{"compound": "amorphous oxide with a metal composition of In:Ga:Zn = 2:3:1", "system": "O atom (bonded to 1 In and 2 Ga at 1.83 to 2.16 Å), sample 3, generated by quenching, no defect introduced", "method": "LAK on r2SCAN geometries", "remark": "such values missed their lab check; a learned potential made the glass", "quadrupole coupling C_Q of ¹⁷O [MHz]": 4.47}
{"compound": "amorphous oxide with a metal composition of In:Ga:Zn = 1:4:1", "system": "O atom (bonded to 1 In, 1 Ga and 2 Zn; 3.85 Å from the defect) at an O vacancy holding two H (charge +2; as one H on metal and a hydroxyl; the missing O was bonded to 3 Ga; nearest metals Ga at 1.5 Å, Zn at 2.9 Å, Ga at 3.0 Å, Ga at 3.0 Å and Ga at 3.0 Å)", "method": "r2SCAN meta-GGA", "remark": "such values missed their lab check; a learned potential made the glass; includes a lasting rearrangement of the glass", "quadrupole coupling C_Q of ¹⁷O [MHz]": -2.53, "field-gradient asymmetry η": 0.83}